When orthorhombic Mg₃GaSn₄ (space group Pmmm, no. 47) is calculated with DFT-r2SCAN (remark: doubtful: the k-mesh, or the interpolation on it, may be too coarse), the a-axis length is 4.302 Å, the b is 4.391 Å and the cell length c is 9.875 Å.
We ran DFT-PBEsol on Al substituting for In in Nb2InC MAX phase (space group P63/mmc) (1 in 8) and found that its a-axis length is 3.157 Å, its cell length c is 14.25 Å, its ⟨d_NN⟩ (dopant site, 12-fold coordination) is 3.062 Å and its volumetric strain based on volume per atom is -0.856 %.
We ran DFT-r2SCAN on substitutional Hf on the Zr site in cubic MgZrRhIn (space group F-43m, no. 216) (1 in 16) and found that its a-axis length is 6.598 Å, its ⟨d_NN⟩ (dopant site, 8-fold coordination) is 2.843 Å and its volumetric strain based on volume per atom is -0.084 %.
We ran DFT-r2SCAN on substitutional Ca on the Na site in trigonal NaGaSi (space group P-3m1, no. 164) (1 in 18) and found that its a-axis length is 4.091 Å, its cell length c is 9.370 Å, its ⟨d_NN⟩ (dopant site, 12-fold coordination) is 3.296 Å and its volumetric strain based on volume per atom is -0.152 %.
We ran DFT-r2SCAN on orthorhombic AgAlSnSe₄ (space group Imma, no. 74) and found that its a-axis length is 7.697 Å, its b is 7.958 Å and its cell length c is 11.02 Å.
We ran DFT-r2SCAN on KSrNb2O6 (space group Cmmm) and found that its a-axis length is 8.033 Å, its b is 8.037 Å and its cell length c is 4.012 Å.
We ran DFT-r2SCAN on hexagonal YRh₂Sn (space group P6₃/mmc, no. 194) and found that its a-axis length is 4.456 Å and its cell length c is 8.998 Å.
When substitutional C on the N site (site 1 of 4) in monoclinic ScAlN₂ (space group C2/m, no. 12) (1 in 16) is calculated with DFT-r2SCAN, the a-axis length is 13.36 Å, the b is 3.043 Å, the cell length c is 10.11 Å, the ⟨d_NN⟩ (dopant site, 6-fold coordination) is 2.161 Å and the volumetric strain based on volume per atom is 0.899 %.
When substitutional As on the N site (site 1 of 4) in tetragonal Hf₄ZrCN₄ (space group I4mm, no. 107) (1 in 20) is calculated with DFT-r2SCAN, the a-axis length is 3.252 Å, the cell length c is 23.04 Å, the ⟨d_NN⟩ (dopant site, 6-fold coordination) is 2.491 Å and the volumetric strain based on volume per atom is 2.729 %.
When monoclinic Ta₄WTe₁₀ (space group Cm, no. 8) is calculated with r2SCAN+rVV10, the a-axis length is 6.335 Å, the b is 3.657 Å and the cell length c is 35.00 Å.
We ran DFT-HSE06 on Pb substituting for In (site 1 of 2) in monoclinic InVO4 (space group C2/m) (1 in 4) and found that its a-axis length is 10.29 Å, its b is 9.667 Å, its cell length c is 7.077 Å, its ⟨d_NN⟩ (dopant site, 6-fold coordination) is 2.299 Å and its volumetric strain based on volume per atom is 3.377 %.
We ran DFT-r2SCAN on orthorhombic Cd₄STe₃ (space group Pmm2, no. 25) and found that its a-axis length is 4.518 Å, its b is 9.064 Å and its cell length c is 6.348 Å.
When orthorhombic ZrTiN (space group Pmmn, no. 59) is calculated with DFT-r2SCAN, the a-axis length is 3.187 Å, the b is 4.109 Å and the cell length c is 6.622 Å.
When substitutional Cs on the Ba site in orthorhombic Ba₂AuAg₃Sn₄ (space group C222, no. 21) (1 in 6) is calculated with DFT-r2SCAN, the a-axis length is 6.833 Å, the b is 6.865 Å, the cell length c is 11.52 Å, the ⟨d_NN⟩ (dopant site, 16-fold coordination) is 3.766 Å and the volumetric strain based on volume per atom is 1.146 %.
When Sb substituting for Te (site 1 of 2) in Ge6S3SeTe2 (space group P1) (1 in 4) is calculated with DFT-PBEsol, the a-axis length is 3.900 Å, the b is 7.133 Å, the cell length c is 10.32 Å, the ⟨d_NN⟩ (dopant site, 6-fold coordination) is 2.833 Å and the volumetric strain based on volume per atom is -1.724 %.
We ran DFT-r2SCAN on substitutional Co in α-titanium (space group P6₃/mmc, no. 194) (1 in 36) and found that its a-axis length is 2.924 Å, its cell length c is 4.604 Å, its ⟨d_NN⟩ (dopant site, 12-fold coordination) is 2.830 Å and its volumetric strain based on volume per atom is -1.520 %.
We ran DFT-r2SCAN on substitutional B on the Ge site in wurtzite-derived magnesium germanium nitride (1 in 8) and found that its a-axis length is 5.431 Å, its b is 6.562 Å, its cell length c is 5.107 Å, its ⟨d_NN⟩ (dopant site, 4-fold coordination) is 1.620 Å and its volumetric strain based on volume per atom is -3.089 %.
When triclinic HfWO₅ (space group P1, no. 1) is calculated with DFT-r2SCAN, the a-axis length is 3.856 Å, the b is 3.857 Å, the cell length c is 6.537 Å, the mass per unit volume is 7.642 g/cm3, the mean nearest-neighbour distance is 1.879 Å and the nearest-neighbor distance averaged over Hf atoms is 1.969 Å.
When Cl substituting for Br in vacancy-ordered double perovskite Cs2TeBr6 (space group Fm-3m) (1 in 24) is calculated with DFT-r2SCAN, the a-axis length is 11.05 Å, the average distance from the dopant site to its nearest neighbor is 2.562 Å and the volumetric strain based on volume per atom is -0.557 %.
We ran DFT-r2SCAN on substitutional Al on the Pt site in cubic Pt₃In₈Ga (space group Pm-3m, no. 221) (1 in 6) and found that its a-axis length is 6.487 Å, its ⟨d_NN⟩ (dopant site, 8-fold coordination) is 2.879 Å and its volumetric strain based on volume per atom is 2.012 %.
We ran DFT-r2SCAN on substitutional Co on the Pt site (site 4 of 4) in tetragonal ScFe₂Pt₉ (space group P4/mmm, no. 123) (11.1% Co) (remark: not the ground state) and found that its a-axis length is 3.886 Å, its cell length c is 11.74 Å, its ⟨d_NN⟩ (dopant site, 12-fold coordination) is 2.737 Å and its volumetric strain based on volume per atom is -1.937 %.
When rhombohedral Ca₂Rh₃Pt (space group R-3m, no. 166) is calculated with DFT-r2SCAN, the a-axis length is 5.299 Å and the cell length c is 13.18 Å.
We ran DFT-r2SCAN on substitutional Sb on the Sn site in tetragonal Pd₅SnP (space group P4/mmm, no. 123) (1 in 4) and found that its a-axis length is 3.959 Å, its cell length c is 6.984 Å, its ⟨d_NN⟩ (dopant site, 12-fold coordination) is 2.856 Å and its volumetric strain based on volume per atom is 0.286 %.
When Al substituting for Cd in Cs3CdH5 (space group I4/mcm) (1 in 4) is calculated with DFT-r2SCAN, the a-axis length is 8.368 Å, the cell length c is 12.73 Å, the ⟨d_NN⟩ (dopant site, 4-fold coordination) is 1.646 Å and the volumetric strain based on volume per atom is 0.057 %.